Simulation summary

Ar at the coincidence interface of Mo(110) with bcc Ta(110), one solute atom per 0.63 nm², matched at 9:8 surface cells, rotated by 19.5°, Ta strained by 1.1% and 1.1% | DFT-PBEsol (remark: the same calculation in r2SCAN missed its lab check; an idealized interface, with no sites tried inside the Ta; an atom of the conductor has entered the other material) | Rice-Wang embrittlement energy per solute atom, signed negative for embrittlers and positive for cohesion enhancers, solute ending up on the Ta fracture surface -7.94 eV
nickel segregated at the Cu(111)∥N-terminated wz-AlN(000$\bar{1}$) coincidence interface, 0.72 nm² of interface per solute atom, surface cell ratio 13:9, relative rotation 13.9°, residual AlN strain -2.2% / -2.2% | DFT-PBEsol (remark: the same calculation in r2SCAN missed its lab check; an idealized interface, with no sites tried inside the AlN; the cell's two interfaces act on each other across the thin layer; the conductor would break within itself first; the fracture surfaces are metastable; includes a transfer of charge that parted faces wouldn't have) | free-surface minus interface segregation energy per solute atom (Rice-Wang, negative = embrittling), with the solute on the AlN fracture surface -1.05 eV